Simulation summary

compound, space group, method, theoretical band-gap energy [eV]
NiLuC₂, P4/nmm, mBEEF, 0.00